First-principles data

In2Hf2C (space group R-3m) | r2SCAN | compression modulus: 111 GPa
Ca5Zn3 (space group I4/mcm) | r2SCAN | μ0M: 0.020 T | Fermi-level spin polarization: 5 %